{"formula": "WF6 adsorbed on α-cristobalite SiO2(101) with 2.4 OSiMe3 and 2.4 OH per nm²", "case": "coverage 0.61 per nm², intact", "xc": "r2SCAN+rVV10", "remark": "one of several forms of this termination", "nearest nonbonded approach of adsorbate W to surface H [Å]": 3.14, "maximum adsorption-induced W–F bond length change [Å]": -0.007}
{"formula": "W(CO)₆ on mono-H-terminated Si(100)-(2×1), both dimer atoms carrying one H each", "case": "coverage 0.85 per nm², intact", "xc": "r2SCAN+rVV10", "nearest nonbonded approach of adsorbate W to surface H [Å]": 3.54}